DFT results

- BH on Mo(110) with 8.9 preadsorbed Cl atoms per nm², 1.12 nm² of surface per periodic cell: rev-vdW-DF2 shortest bond from adsorbate B to surface Mo 2.16 Å, B-H bond length within the adsorbate 1.21 Å